- a shorted capacitor of polar (Pca21) Hf0.5Zr0.5O2 (001) between Ti-ended TiN(111) electrodes, 8 cation planes thick, ordered alloy, rock-salt TiN strained to fit the film, abrupt single-domain model, polarization counted from cubic fluorite, polarized from bottom to top, with one O vacancy between cation planes 5 and 6 from the bottom, on a site that is threefold in the bulk, one per 79 Å², neutral cell: spin-polarized r²SCAN+rVV10 on geometries relaxed without spin (remark: not checked against measurements; the film became distorted at an interface) ΔE<sub>vac</sub> (ref. O<sub>2</sub>, 0 K, uncorrected) 6.73 eV
- a shorted capacitor of wurtzite AlN (0001) between W(110) electrodes, 8 cation planes thick, bcc W strained to fit the film, abrupt single-domain model, polarized from bottom to top, with one N vacancy in the layer of cation plane 3 from the bottom, one per 42 Å², neutral cell: PBEsol on r²SCAN+rVV10 geometries (remark: not checked against measurements) ΔE<sub>vac</sub> (ref. N<sub>2</sub>, 0 K, uncorrected) 5.33 eV